[PBE0-D3(BJ)] gas-phase reaction Si(CF3)Cl3 → SiCl3 + CF3: Si-C bond length to the leaving ligand in the reactant = 1.930 Å, cumulative Wiberg-Mayer bond order of the leaving ligand to the remaining fragment = 0.74, relaxed bond stiffness (inverse compliance) of the bond being cleaved = 262 N/m, Q_Bader(L), L = leaving ligand, reactant geometry = -0.71 e, electronic dissociation energy to unrelaxed fragments = 349 kJ mol⁻¹
[LAK ΔSCF on r2SCAN geometries] amorphous oxide of Ga and Zn in the atomic ratio 1:5, Zn atom (neighbours O at 1.89, 1.95 and 2.01 Å; H at 1.64 Å; nearest metal Zn at 3.06 Å; 1.64 Å from the defect) at interstitial H (charge -1; as H on metal; nearest metals Zn at 1.6 Å, Zn at 1.8 Å, Zn at 1.9 Å, Zn at 3.3 Å and Zn at 3.4 Å) (remark: not checked against measurements; a learned potential made the glass; usually not the lowest form at this charge; without the cell's charged background, about 0.2 eV higher per unit of positive charge): Zn 2p XPS binding energy shift vs. the mean over Zn atoms in the defect-free film = -0.12 eV
[r2SCAN+rVV10//rev-vdW-DF2] the reaction CH3NH* → CH2NH* + H* on Al/Ni-terminated NiAl(110) (remark: the same calculation in rev-vdW-DF2 missed its lab check): E_a from the adsorbed reactant = 1.02 eV
[rev-vdW-DF2] gaseous GaC10H21N2, the monomer of Ga2(tBu-dad)2H2, from the crystal with space group P21/c, 2 formula units per primitive cell, an ordered model of a disordered crystal: dipole moment μ = 0.26 D
[r2SCAN ΔSCF on r2SCAN+rVV10 geometries] bare amorphous InGaZnO4, surface Zn atom (bonded to 3 O, and to S of the adsorbate; 1.5 Å below the adsorbate-free surface's top heavy atom; one of 2 alike) beside reacted EtSH (split into C2H5S (on Zn) and H (on O)), coverage 0.86 per nm² (remark: its lab check passed, but had no case like this; one small patch, and a learned potential made the glass; other products may be lower): Zn 2p3/2 chemical shift referenced to the substrate's own Zn 2p3/2 line = 0.14 eV, Zn 2p3/2 CLS in the initial-state approximation, relative to the substrate peak = 0.29 eV, final-state relaxation term in BE(Zn 2p3/2) − BE(substrate Zn 2p3/2) = -0.15 eV
[HSE06 on r2SCAN+rVV10 geometries] polar orthorhombic (Pca21) HfO2 with La on 6.25% of the cation sites and compensating vacancies on 1.56% of the O sites, with the dopants filling adjacent cation planes in turn, normal to the polar phase's c axis, stress-free, Hf30La2O63 cell, uniform polarization reversal through the tetragonal structure (remark: not checked against measurements; the tetragonal structure is distorted): polarization switching barrier = 61.5 meV per formula unit
[DD-r2SCAN] monoclinic HfO2 in P2_1/c, monoclinic, H interstitial next to Hf-site Sr, total magnetization (μB): 0 for q = +1, 1 for q = 0 (remark: one charge is never the lowest (negative U); from an extrapolated curve; such barriers missed their lab check, and real ones can be far lower): classical electron-capture energy barrier from the crossing of the configuration-coordinate curves, initial charge +1 = 0.06 eV, Marcus activation energy for electron capture by the defect in charge state +1 = 0.16 eV
[ωB97M-V//r2SCAN+rVV10] Si(111) with a full layer of F, one on each top Si atom, etch step (*Si)3SiF + CF2(g) → (*Si)2SiF-CF2-*Si (CF2 inserting into the Si-Si back bond), periodic surface cell, 1.15 nm² in area (remark: r2SCAN+rVV10 missed its lab check on barriers): ΔE‡ relative to the adsorbed state = 0.45 eV, apparent activation barrier relative to the separated reactants = 0.25 eV, activation barrier in the reverse direction = 1.29 eV, overall barrier height, max(E_j − E_i) for state j after state i = 0.45 eV
[PBEsol] 1T-Ta2CS2 in P-3m1, trigonal, relaxed using the r2SCAN functional (remark: without dispersion, so weakly bound layers or chains may lie too far apart): areal ballistic conductance for transport normal to the (0001) plane = 0.0729 ×10¹⁵ S/m², areal ballistic conductance for transport normal to the (10-10) plane = 0.453 ×10¹⁵ S/m², areal ballistic conductance for transport normal to the (11-20) plane = 0.458 ×10¹⁵ S/m², areal ballistic conductance for transport normal to the (10-11) plane = 0.433 ×10¹⁵ S/m²
[r2SCAN on r2SCAN+rVV10 geometries] Si44N62H26 supercell representing amorphous SiN:H with 20 at% H, reaction Si-H + H2 → Si-H + H2 of one molecule with one Si-H bond, for one typical Si–H bond of length 1.48 Å, with Si bound to 1 H and 3 N and the departing H bound to 1 Si (remark: barely checked against measurements; the glass is a bond-switching model; other bonds change too; probably about 0.2 eV too low, to judge by coupled cluster on molecules): E(TS) − E(free molecule) − E(empty glass) = 2.63 eV, barrier to reaction from the molecule's energetically most favourable state beside the bond = 2.57 eV
[r2SCAN] an extra O atom in amorphous Ta75Si25, in one cell, at the highest saddle of the easiest endless path, with nearby atoms Ta 2.02, Ta 2.10, Ta 2.19, Ta 2.57 Å away (remark: a learned potential made the glass): O net atomic charge (Bader partitioning) = -1.29 e, approximate partial molar volume of oxygen (per atom) = 6.6 Å3, largest single-atom displacement in the host matrix (species: Si) = 0.42 Å
[LAK + Boltzmann transport with a constant mean free path] CaPdIn2 in Cmcm, orthorhombic, r²SCAN meta-GGA geometry, axes labelled b, c, a from longest to shortest (remark: the same calculation in r2SCAN missed its lab check): apparent carrier density 1/(e·abs(⟨R_H⟩)) at 295 K = 7.07 ×10²² cm⁻³, carrier Hall mobility normalised to a mean free path of 1 nm at 295 K = 0.562 cm²/(V s)
[DD-RSH-CAM] MgO in Fm-3m, cubic, Pt interstitial (remark: a lower state may be missing; the guest may have taken a host atom's site; spin-orbit coupling matters here, and is left out; less sure for a partly filled d or f shell; the host's gap may be too wide; this method missed its lab check): (2+/4+) charge transition level above the VBM = 1.96 eV, (2+/4+) charge transition level below the CBM = 6.57 eV
[LAK on r2SCAN geometries] amorphous indium gallium zinc oxide with an atomic ratio of In:Ga:Zn = 4:2:3, O atom (bonded to 1 In, 1 Ga and 2 Zn at 1.91 to 2.21 Å), pristine, quenched model 2 (remark: such values missed their lab check; a learned potential made the glass): electric quadrupole coupling constant C_Q of the O-17 nucleus = 2.60 MHz
[PBEsol + Boltzmann transport with a constant mean free path] Ni3Pb2S2 in R-3m, rhombohedral, relaxed using the r2SCAN functional (remark: not checked against measurements): [ρ(B) − ρ(0)]/ρ(0) (orbital, B ⊥ J, mean of three axes, Bλ = 100 T nm) = 3.2 %, [ρ(B) − ρ(0)]/ρ(0) (orbital, B ⊥ J, mean of three axes, Bλ = 1000 T nm) = 96 %, longitudinal orbital magnetoresistance Δρ/ρ at Bℓ = 100 T nm, averaged over three axes = 1.4 %, longitudinal orbital magnetoresistance Δρ/ρ at Bℓ = 1000 T nm, averaged over three axes = 24 %
[binary-encounter-Bethe (BEB) theory on Hartree-Fock orbitals with an ωB97M-V threshold] gaseous WI, name: tungsten monoiodide (remark: not checked against measurements; its ionization threshold is unsure; Hartree-Fock's electronic state may differ from DFT's): electron-impact TICS at 50 eV = 12.0 Å², electron-impact TICS at 70 eV = 11.8 Å², electron-impact TICS at 100 eV = 10.8 Å², electron-impact TICS at 200 eV = 7.96 Å², electron-impact TICS at 500 eV = 4.44 Å², electron-impact TICS at 1000 eV = 2.64 Å²
[optB88-vdW//r2SCAN+rVV10] pristine TiN(100), reaction ZnEt2 → C4H9Zn* + H* (by C-H scission, on the surface's metal atoms; ZnEt2 = diethylzinc), 1.16 nm² of surface per supercell (remark: not checked against measurements): energy change of reaction from isolated reactants to adsorbed products = -0.06 eV
[r2SCAN on r2SCAN+rVV10 geometries] Pca2_1 Hf0.5Zr0.5O2 (011) slab in vacuum (8 cation layers), 3 F⁻ added at the positive polar surface and 3 F replacing O at the negative one per 75 Å², 1×2 in-plane supercell, polar c axis, Hf planes alternating with Zr planes (remark: not checked against measurements; includes the effect of the field from its faces' net charge): area-normalized excess energy ΔE/2A (average of both faces, relative to the crystal and free HF and H2O at 0 K) = 0.712 J m⁻², relative energy ΔE with the bulk m-phase (P21/c) and isolated HF and H2O at 0 K as reference states = 262.9 meV per cation
[r2SCAN] additional magnesium atom in the amorphous Si2N2O matrix, in the +1 charge state, mean over the most stable site of each cell (remark: a learned potential made the glass; the guest binds to a flaw of the glass in some cells; charge or spin leaves the guest in some cells): Bader partial charge of magnesium = 1.76 e, net magnetic moment (spin) = 1 μB
[HSE06 on r2SCAN geometries] amorphous Ga2O3, O atom (bonded to 3 Ga; 3.19 Å from the defect) at interstitial H (charge +1; as a hydroxyl; nearest metals Ga at 2.4 Å, Ga at 2.5 Å, Ga at 2.6 Å, Ga at 2.7 Å and Ga at 3.2 Å) (remark: such values missed their lab check; a learned potential made the glass): electric quadrupole coupling constant C_Q of the O-17 nucleus = 6.10 MHz
[HSE06] beta-Si3N4 in P63/m, B on Si's site, charge 0, spin 1/2, about Cs symmetry, nucleus: B with 4 N at 1.57 to 1.74 Å, part of the defect, 1.74 Å from the atom with the most spin (remark: in a test radical the isotropic part was over 25% off the all-electron value): A(¹¹B) principal value (smallest in magnitude) = -10.0 MHz, middle ¹¹B hyperfine tensor eigenvalue (ordered by magnitude) = -14.4 MHz, largest-magnitude principal value of A(¹¹B) = -15.4 MHz, core polarisation term of the ¹¹B isotropic HFCC = 1.54 MHz
[transition-state theory on RPBE with r2SCAN+rVV10's prefactor] Mo adatom (single) on Mo(110), top layer Mo_3Mg in composition (remark: not checked against measurements; the added element's arrangement is assumed): hopping rate per path in the easiest direction at 25 °C = 4.4e-17 s⁻¹, hopping rate per path in the easiest direction at 100 °C = 3.7e-11 s⁻¹, hopping rate per path in the easiest direction at 250 °C = 0.00021 s⁻¹, hopping rate per path in the easiest direction at 400 °C = 1.2 s⁻¹
[harmonic transition-state theory on optB88-vdW//rev-vdW-DF2] dissociation of adsorbed NCCN into 2 adsorbed CN on Ru(0001) (remark: the same calculation in rev-vdW-DF2 missed its lab check on barriers): log₁₀ of the forward rate constant k_f (s⁻¹) at 200 °C = 7.4, log₁₀ of the forward rate constant k_f (s⁻¹) at 300 °C = 8.3, log₁₀ of the forward rate constant k_f (s⁻¹) at 400 °C = 9.0, common logarithm of the rate constant of the back reaction in s⁻¹ per site, at 300 °C and unit coverages = -1.6
[HSE06] theta-Al2O3, missing Al atom, most stable geometry for each charge state (remark: a doubtful state; not checked against measurements): lowest eigenvalue of the elastic dipole tensor in charge state -3, with the Fermi level at the VBM (positive for lattice expansion) = -17.6 eV, elastic dipole tensor, middle principal component, q = -3, E_F at VBM, positive if the defect expands the lattice = 2.6 eV, P_max(q = -3, E_F = E_VBM), largest eigenvalue of the elastic dipole tensor (positive = expansion) = 13.6 eV